At the Meep, on r2SCAN+U with the gap of HSE06 level, rhombohedral SrNi₄O₈ (R3̄m, #166) (gap: HSE06, wavelength: 341, period: 93, width: 28, height: 140) shows a wire-grid extinction ratio at 341 nm of 18.2 dB and a wire-grid transmittance at 341 nm of 72 %.